With PBE0, we obtain for the C$_{O}$-P$_{Si}$ complex in alpha-quartz silica (P3$_{2}$21) (remark: C_O–P_Si(-1) is lower with its parts further apart) an E$_{bind}$ (positive means attraction) for C$_{O}$[−2] + P$_{Si}$[+1] -> (C$_{O}$–P$_{Si}$)[−1] of 3.10 eV.